- Q³ α-cristobalite SiO$_2$(101) surface (4.9 SiOH nm⁻²), band of the bend of OH bonded to Si (mixed with the Si-O stretch of OH bonded to Si; motion of the slab's own bonds; 2 modes per cell) at the reacting site before the step O-H* + SiMe3(NMe2) → O-SiMe3* + HNMe2, simulation cell of 1.6 nm²: DFT (PBEsol) (remark: such values missed their lab check in r2SCAN+rVV10) mean harmonic wavenumber weighted by IR intensity 991 cm⁻¹
- an N vacancy with added H near the interface of Si3N4 on the polar faces of Al0.25Ga0.75N, 1.4 Å into the Al0.25Ga0.75N from interface 1, the metal face, (0001), of Al0.25Ga0.75N against Si3N4: r2SCAN meta-GGA (remark: one site in one model; the passivant doesn't stay bonded at the defect; its depth differs with its charge; not checked against measurements) H passivation (binding) energy vs. interstitial H at 5.8 Å depth in Al$_{0.25}$Ga$_{0.75}$N, E$_F$ − E$_{VBM}$ = 0 in Al$_{0.25}$Ga$_{0.75}$N, positive if bound 0.50 eV, binding energy (bound if positive) versus interstitial H at a depth of 5.8 Å in Al$_{0.25}$Ga$_{0.75}$N, Fermi energy at mid-gap of Al$_{0.25}$Ga$_{0.75}$N 0.67 eV
- rock salt magnesium monoxide, osmium dopant on a magnesium site (Os$_{Mg}$), total spin moment of 3 μB in the +3 charge state and 2 μB in the +2 charge state: HISS (remark: the carrier changes its orbital on the way; such barriers missed their lab check, and real ones can be far lower) height of the crossing point above the initial-state minimum in the configuration coordinate diagram, hole capture at q = +2 0.09 eV, activation barrier for capture of a hole at charge +2, Marcus model 0.09 eV
- product complex of the gas-phase protolysis Ni(CH2CHCH2)Cp + PH3 → Ni(CH2CHCH2)(PH2) + CpH, singlet spin state: ωB97M-V//ωB97X-D3(BJ) (remark: not checked against measurements) enthalpy change from the free reactants at 298 K 30.3 kJ mol⁻¹
- bare NiAl(110) surface, Cl atom (bonded to W) of intact adsorbed WOCl4, 1.08 nm⁻² coverage: r2SCAN on r2SCAN+rVV10 geometries (remark: partly dissociated, with a bond stretched by over 18%) ground-state QTAIM charge of Cl -0.49 e
- beta-Ga2O3 (C2/m), In on Ga's site next to Li on Ga's site, charge -1, spin 1/2, on the Ga site with 4 O at a mean 1.84 Å and the Ga site with 6 O at a mean 2.00 Å, about C1 symmetry, nucleus: Ga with 4 O at 1.78 to 1.88 Å, 3.23 Å from the atom with the most spin: r2SCAN on HSE06 geometries spin-up minus spin-down electron count in the atom's Voronoi cell -0.001 electrons
- an extra V atom in amorphous Ru80P20, relaxed from the largest voids, mean over sites: RPBE on r2SCAN geometries (remark: not checked against measurements; a learned potential made the glass) solution energy relative to bulk V -0.42 eV, E$_{sol}$ at the TS of the minimum-barrier hop (vs. bulk V) 0.58 eV
- the reaction CHCHCCHC* → CHCCHC* + CH* on Rh(100): rev-vdW-DF2 stretched C–C distance of the dissociating bond in the transition state 1.71 Å, magnitude of the imaginary vibrational wavenumber at the saddle point, slab kept rigid 383 cm⁻¹, transition-state net Bader charge of the adsorbate -0.93 e, ZPE(TS) − ZPE(reactant state) -0.12 eV
- zinc blende Si$_{0.5}$Ge$_{0.5}$, vanadium interstitial, alloy with ordered site occupancies, in the most stable geometry found along its diffusion pathway: DFT (PBEsol) (remark: not checked against measurements) P$_{min}$ (q = 0), lowest principal value of the elastic dipole tensor P$_{ij}$ (P > 0 for expansion) 0.5 eV, P$_2$ (q = 0), elastic dipole tensor eigenvalue with P$_1$ ≤ P$_2$ ≤ P$_3$ (positive for expansion) 0.5 eV, largest principal value of the elastic dipole tensor in charge state 0 (positive for lattice expansion) 1.7 eV
- niobium interstitial in amorphous W$_{36}$Si$_{14}$N$_{50}$, relaxation started from the biggest holes in the network, averaged over sites: PBEsol on r2SCAN geometries (remark: not checked against measurements; a learned potential made the glass) solution energy relative to bulk Nb -1.21 eV
- diamond cubic elemental silicon, bismuth–vacancy pair (E center) (V$_{Si}$–Bi$_{Si}$), charge +1, spin 1, about Cs symmetry, nucleus: Si with 3 Si at 2.34 to 2.35 Å, with the most spin, mean of 2 alike: DD-PBE0 on HSE06 geometries (remark: the ground state is unsure; the isotropic part lacks core polarization) Fermi-contact hyperfine coupling a for silicon-29 -104 MHz, ²⁹Si anisotropic hyperfine parameter b (with A∥ = a + 2b) -21.0 MHz
- ZrO$_2$ + 6.25 at.% Er (cation basis), orthorhombic Pbca, antipolar, with 1.56% of O sites empty to balance the dopant charge, coherent with the (001) plane of the polar phase at -2% biaxial strain, in its own most stable orientation, one SQS supercell (Zr$_{30}$Er$_2$O$_{63}$): r2SCAN+rVV10 mean q$_B$(Er) 2.20 e, mean q$_B$(Zr) 2.69 e, mean q$_B$(O) -1.35 e
- MoSi2 (I4/mmm), Cd migration by the vacancy mechanism, on Si's site, paired with a vacancy of Si: PBEsol on r2SCAN geometries (remark: not checked against measurements; may not be converged with the cell's size) impurity–vacancy binding energy (positive if attractive) -0.06 eV
- Si–O bond cleavage in Si(OSiH$_3$)F$_2$-OSiH$_3$ (a cluster model of SiO$_2$) by HF$_2$⁻ in aqueous solution, microsolvated with 1 extra H2O, 1 mol·L⁻¹ etchant, associative (via adduct): LC-ωPBE-D3(BJ)/SMD//B3LYP-D4 (remark: this method missed its lab check; the change with temperature is unreliable; with so few waters the barrier may be far off) log10 k (Eyring, per bond, k in s⁻¹, 80 °C, 1 M etchant) 4.2
- O at the Σ9 (114)[1-10] symmetric tilt boundary in body-centred cubic W, interstitial site, solute coverage 1.17 atoms/nm²: PBEsol+SOC + Landauer transport (remark: the same calculation in r2SCAN missed its lab check on pure metals' clean boundaries; may not be converged) solute-induced increase in specific grain boundary resistance -0.010 fΩ m², ASR (area-specific resistance) 1.59 fΩ m², electron reflection coefficient R (mean) 56.2 %, G/A (Landauer) 0.3532 ×10¹⁵ S/m²
- zinc blende ZnTe, vacancy–aluminum defect pair (V$_{Zn}$–Al$_{Zn}$), charge -1, Cs symmetry, local vibrational mode: the highest of 3, mainly a stretch of Te-Al: RPBE at r2SCAN's lattice harmonic vibrational frequency (64-site supercell, single k-point) 327 cm⁻¹
- monoclinic hafnium(IV) oxide (P2$_1$/c, No. 14), lithium–silicon defect pair (Li$_{i}$–Si$_{Hf}$), global-minimum configuration found for each charge state: r2SCAN meta-GGA (remark: not checked against measurements) V$_{rel}$ (q = +1, E$_F$ = VBM) -4.3 Å3, relaxation volume for q = +1, E$_F$ at the CBM -3.5 Å3, sensitivity of the defect formation energy to biaxial tensile strain in the (001) plane, charge state +1, electron chemical potential at the VBM 241 meV/%, strain coefficient of the formation energy for uniaxial stress along [100], tension positive, charge state q = +1, E$_F$ = VBM 87 meV/%
- 2H-MoTe2 (P63/mmc) with Nb on 2% of the Mo sites (2.6×10²⁰ cm⁻³), bulk layered crystal, periodic array of neutral dopants, at the undoped r2SCAN+rVV10 lattice, no spin-orbit coupling: LAK on r2SCAN+rVV10 geometries (remark: the same calculation in HSE06 missed its lab check) calculated band-gap change ΔE$_g$ for jellium hole doping of the pure host to the same carrier concentration 0.000 eV
- non-crystalline TiSi$_2$O$_6$, reaction Si-O + NH3 → Si-NH2 + H-O of one molecule with one Si-O bond, attack on Si bonded to 4 O, cleaving one typical 1.61 Å bond to O that bridges 2 Si at 134°: r2SCAN+rVV10 (remark: this method missed its lab check on reaction energies; a learned potential made the glass; other bonds change too; the search is unsure in glasses with a metal; the attacked bond doesn't fully break; counted from a lower form of the glass) overall reaction energy from the free gas molecule and guest-free glass to the product (negative if downhill) 0.87 eV
- TiN(111) with a complete O monolayer at the would-be N positions and 1/3 ML of H bound to O, F atom (bonded to C; one of 6 alike) of intact adsorbed hexafluoroacetylacetone (enol), 1.08 nm⁻² coverage: PBEsol ΔSCF on r2SCAN+rVV10 geometries (remark: not checked against measurements; an idealized termination; a bond of the surface opens) core-level F 1s binding-energy shift (relative to F bonded to C in gaseous Hhfac, a mean over 6 such atoms, after adding the adsorbate-free surface's work function) -3.05 eV
- short-circuited W(110)/Pca2_1-Hf$_{0.5}$Zr$_{0.5}$O$_2$(001)/W(110) heterostructure, 8 cation planes thick, ordered alloy, bcc W strained to fit the film, abrupt single-domain model, polarization counted from cubic fluorite, with Zr in place of all the outermost cations at its top interface, polarized away from the top interface: HSE06 band edges on the r2SCAN+rVV10 line-up (remark: this method missed its lab check) n-type SBH (polarization away from the interface) 2.02 eV, electron Schottky barrier height with polarization pointing toward the interface 2.47 eV, hole barrier Φ$_h$ at the interface with negative bound polarization charge 3.76 eV, p-type SBH (polarization into the interface) 3.31 eV
- amorphous In-Ga-Zn oxide (In:Ga:Zn = 1:3:6), Zn atom (bonded to 4 O; 2.84 Å from the defect) at interstitial H (charge -1; as H on metal; nearest metals Zn at 1.6 Å, Zn at 1.7 Å, Zn at 2.8 Å, Zn at 2.8 Å and Ga at 2.9 Å): r2SCAN meta-GGA (remark: not checked against measurements; a learned potential made the glass; usually not the lowest form at this charge; includes a lasting rearrangement of the glass; without the cell's charged background, about 0.2 eV higher per unit of positive charge; with the core hole its sign may differ) initial-state Zn 1s core-level shift (CLS) from the mean Zn binding energy in the defect-free film 0.39 eV, initial-state ΔBE(Zn 1s) vs. the same atom without the defect 0.00 eV
- AlH$_2$ adsorbate on the Al/Ru-terminated RuAl(110) facet: r2SCAN+rVV10//rev-vdW-DF2 (remark: the same calculation in rev-vdW-DF2 missed its lab check; the slab's lower magnetic state isn't used) formation energy using bulk aluminum and the gas-phase H$_2$ molecule as references -2.01 eV
- gas-phase oxidative addition of CH$_4$ to IrH(PF$_3$)$_3$ to form IrH$_2$(CH$_3$)(PF$_3$)$_3$: ωB97M-V//ωB97X-D3(BJ) (remark: this method missed its lab check on transition metals' reaction enthalpies) reaction enthalpy ΔH$_r$ (298 K) -34.2 kJ mol⁻¹, Gibbs free energy of the products relative to the reactants at 100 °C and 1 bar 20.2 kJ mol⁻¹, Gibbs free energy of the products relative to the reactants at 200 °C and 1 bar 34.9 kJ mol⁻¹, Gibbs free energy of the products relative to the reactants at 300 °C and 1 bar 49.4 kJ mol⁻¹, Gibbs free energy of the products relative to the reactants at 400 °C and 1 bar 63.7 kJ mol⁻¹
- a single Co adatom on bare GaAs(110): r2SCAN+rVV10 (remark: the adatom is metastable, as it's lower once it enters or rearranges the surface; it lies within the top layers, so is no ordinary adatom) adatom z coordinate at its ground-state site, with the clean surface's topmost atom at z = 0 -0.57 Å, absolute Hirshfeld spin moment of the adatom at its most stable site 1.53 Bohr magnetons
- [La(H$_3$SiO$_4$)(H$_2$O)$_7$]²⁺(aq) ⇌ [La(H$_3$SiO$_4$)(OH)(H$_2$O)$_6$]⁺(aq) + H⁺(aq), ligand, in any protonation state: silicate: ωB97M-V/SMD//B3LYP-D4 with 12 explicit outer waters (remark: this method missed its lab check; the method's mean absolute error on like measurements is 1.6 log units) acid dissociation exponent at 25 °C 9.1, standard molar Gibbs energy of reaction at 25 °C 51.8 kJ mol⁻¹
- amorphous Al2O3 on amorphous InGaZn4O7, Zn atom (bonded to 3 O at 2.03 to 2.10 Å and 1 C at 2.05 Å; bonded to the added C; 1.1 Å into the amorphous InGaZn4O7 from the interface) at C on O's site with added H (charge -1; 1.6 Å into the amorphous InGaZn4O7 from the interface) in a stack: HSE06 ΔSCF (remark: atoms' shifts narrowly missed their lab check; one small model of the interface) XPS binding-energy shift of Zn 2p from the same atom's defect-free value -0.62 eV
- amorphous multicomponent oxide with In, Ga and Zn cations in a mole ratio of 2:1:1, O atom (of a hydroxyl; neighbours Ga at 1.89 Å (which has 4 O), Zn at 2.17 Å (5 O), In at 2.19 Å (5 O); H at 1.012 Å; 1.01 Å from the defect) at interstitial H (charge +1; as a hydroxyl; nearest metals Ga at 2.5 Å, In at 2.6 Å, In at 2.6 Å, Zn at 2.8 Å and In at 2.9 Å), 1 eV line broadening, absolute energy scale set by the measured peak of ZnO: LAK with a full core hole on r2SCAN geometries (remark: not checked against measurements; a learned potential made the glass) O K-edge XAS peak cross-section (1st of 2 peaks) 0.86 Mb, O K-edge XAS intensity at the top of peak 2 of 2 (as a cross section) 1.33 Mb
- SiH3(NMe2) adsorbed on bare diamond(100), with symmetric dimers (2×1), not dissociated, surface concentration 0.99E14 cm-2: r2SCAN+rVV10 (remark: a lower magnetic state wasn't used; at best metastable, as a reacted form is lower in r2SCAN+rVV10) min. nonbonded d(N···C), N in adsorbate, C in surface 2.82 Å, largest Δd(Si-N) on adsorption 0.021 Å
- cubic BN (F-43m) with a 1.56% Ge fraction on the B sublattice (1.3×10²¹ cm⁻³), neutral dopants on a regular lattice, r2SCAN cell of the dopant-free crystal, SOC off: LAK on r2SCAN geometries (remark: the same calculation in HSE06 missed its lab check) optical mass m$_{opt}$ of the unperturbed host bands filled to the same electron concentration 0.426 m₀, unscreened plasma energy of the undoped host in the rigid-band approximation at the same electron concentration 2.07 eV
- reaction Sc(Me-amd)Cp2* → Sc(cyclo[CCHCHCHCH])(Me-amd)(Cp)* + H* on Al/Sc-terminated Al3Sc(111) precovered with 6.9 CH3 per nm², 2.03 nm² cell, Me-amd: N,N'-dimethylacetamidinate: rev-vdW-DF2 C–H distance in the transition state, breaking bond 1.70 Å, magnitude of the imaginary vibrational wavenumber at the saddle point, slab kept rigid 1033 cm⁻¹, transition-state net Bader charge of the adsorbate -0.90 e, ZPE(TS) − ZPE(reactant state) -0.21 eV
- aluminum monophosphide (F-43m, No. 216), cadmium on the aluminum sublattice at the Al-core 30° Shockley partial dislocation, Burgers vector 1/6⟨112⟩, line along ⟨110⟩, glide plane (111), core structure: glide set, with its core atoms paired along the line, one defect per 15.5 Å of line: r2SCAN meta-GGA (remark: this method missed its lab check in Si) defect–dislocation interaction energy at defect charge q = 0, with attraction counted as positive 1.37 eV